DFT results

B-Ta2O5 [C2/c], Pt on Ta's site, with the pure elements as reservoirs / HSE06 (remark: a hybrid suits this metal reservoir poorly; not checked against measurements) / formation energy with Fermi level at valence band top (charge -3) 19.16 eV
LaNi2Sn2 [P4/nmm, #129], at the r2SCAN equilibrium geometry / HSE06 + Boltzmann transport with a constant mean free path (remark: the same calculation in r2SCAN missed its lab check) / apparent carrier density from the size of the mean Hall coefficient at 295 K 5.85 ×10²² cm⁻³ / Hall mobility at 295 K per nm of mean free path 0.801 cm²/(V s)
a-SiO2 (4.1 OH/nm²), band of the O-H stretch of hydrogen-bonded OH bonded to Si (the lower in wavenumber of 2 such; one mode per cell) at the reacting site after the step O-SiHCl2* + H2O → O-SiHCl(OH)* + HCl (earlier: SiHCl3 binds at O-H and loses Cl as HCl), 1.5 nm² surface cell / rev-vdW-DF2 (remark: not checked against measurements; one small patch, and a learned potential made the glass; the product may have lower forms) / infrared intensity (per cell, field normal to the surface) 5.7 km/mol
chlorinated α-Al2O3(0001), with 5.1 terminal Cl and 5.1 bridging OH per nm², etch step *AlCl + *OH + HCl(g) → *AlCl-Cl + H2O(g) (HCl turning OH into H2O), 1.37 nm² supercell / HSE06-D3(BJ)//r²SCAN+rVV10 (remark: not checked against measurements) / adsorption energy before reaction (negative if bound) -0.21 eV / reaction energy (from the separated reactants to the separated products) 0.98 eV
CoSi [P213], free-standing 0.66 nm thick (100) film, 12 atomic layers, both faces Co/Si-terminated and cut 0.87 Å above the next Co/Si layer, with 5.2 H atoms/nm² adsorbed in an ordered layer on the top face, 300 K, current along the less conductive in-plane <100> axis / r²SCAN (remark: not checked against measurements; magnetic here, unlike the bulk, perhaps spuriously) / ballistic conductance per width 1.94 G₀/nm / ballistic conductance per cross-sectional area 0.229 ×10¹⁵ S/m² / ratio to the bulk's ballistic conductance per area 3.48 / ratio to the bulk's conductivity (at the same constant relaxation time) 5.82 / share of the ballistic conductance in the majority spin channel 68 %
amorphous In-Ga oxide (In:Ga = 1:1), In atom (neighbours O at 2.10, 2.12, 2.18, 2.19, 2.24 and 2.28 Å; nearest metal Ga at 3.21 Å), defect-free, quenched sample 1 / LAK ΔSCF on r²SCAN geometries (remark: not checked against measurements; a learned potential made the glass) / core-level In 3d binding-energy shift (relative to its element's mean in the defect-free film) -0.24 eV
zincblende indium monophosphide, missing indium atom (VIn), charge 0, spin 1/2, about Cs symmetry, nucleus: P with 4 In at 2.54 to 2.62 Å, 6.15 Å from the atom with the most spin, mean of 2 alike / PBEsol on HSE06 geometries (remark: a lower, rearranged state exists; the state is in doubt) / net spin on the atom (in its Voronoi cell) 0.031 electrons
amorphous Si2N2O with 1.7 NH2, 3.4 OH and 3.4 NH per nm², tricarbonyl(trimethylenemethane)ruthenium adsorbed on a full inhibitor layer of (dimethylamino)trimethylsilane (bound by SiMe3(NMe2) + H* → SiC3H9* + C2H7N; 2.5 per nm²), less one molecule per cell,, 1.18 nm² cell / ωB97M-V//r²SCAN+rVV10 (remark: not checked against measurements; one patch of a glass that a learned potential made; the slab has a lower form) / molecular adsorption energy (negative if bound) -0.69 eV
attack by OH⁻(aq) on the SiON model cluster Si(OSiH3)(NH2)2-NHSiH3 with rupture of the Si–N bond, 3 extra explicit H2O, [etchant] = 1 M, associative pathway / r²SCAN-D4/SMD//B3LYP-D4 (remark: this method missed its lab check) / Gibbs energy of the reactant complex relative to the separated reactants (25 °C) 22.1 kJ/mol / Gibbs energy of the first transition state relative to the separated reactants (Si-O forms, 25 °C) 51.4 kJ/mol / Gibbs energy of the first intermediate relative to the separated reactants (adduct, 25 °C) 13.1 kJ/mol / Gibbs energy of the second transition state relative to the separated reactants (H transfer, 25 °C) 39.5 kJ/mol / Gibbs energy of the second intermediate relative to the separated reactants (adduct, 25 °C) 45.4 kJ/mol / Gibbs energy of the product complex relative to the separated reactants (25 °C) -27.2 kJ/mol
gas-phase dissociative ionization e⁻ + SiCl2(OEt) → SiCl(OEt)⁺ + Cl + 2 e⁻ / r²SCAN-D4//ωB97X-D3(BJ) (remark: not checked against measurements) / thermochemical threshold energy at 0 K 11.69 eV
clean (110) surface of molybdenum, tetrakis(dimethylamido)hafnium adsorbed on a full inhibitor layer of butanal (bound by butanal → C4H7O* + ½ H2; 5.9 per nm²), less one molecule per cell,, surface cell area 1.54 nm² / rev-vdW-DF2//r²SCAN+rVV10 (remark: not checked against measurements) / molecular adsorption energy (negative if bound) -0.63 eV
wurtzite gallium mononitride [P6_3mc, #186], interstitial iron atom (Fe_{i}), charge +2, spin 2, about Cs symmetry, nucleus: Ga with 4 N at 1.84 to 2.20 Å and 1 Fe at 2.31 Å, 2.31 Å from the atom with the most spin / HSE06 / quadrupole coupling eQVzz/h of ⁶⁹Ga -56.6 MHz / field-gradient asymmetry η 0.82 / net spin on the atom (in its Voronoi cell) -0.007 electrons / net s spin on the atom (in its PAW sphere) -0.006 electrons / net p spin on the atom (in its PAW sphere) -0.008 electrons / net d spin on the atom (in its PAW sphere) 0.003 electrons